Simulation summary

Compound & Symmetry & Method & Result \\
\hline
MnPtF6 & R-3 & the RPA on the spins' coupling (on r2SCAN+U's orbitals) & RPA energy difference ΔE = E(AFM) − E(FM) 1 meV per magnetic atom \\
orthorhombic LaFeO$_3$ & - & the RPA on the spins' coupling (on r2SCAN+U's orbitals) & RPA energy difference ΔE = E(AFM) − E(FM) -210 meV per magnetic atom; superexchange interaction via one bridging anion in the random-phase approximation -35.0 meV \\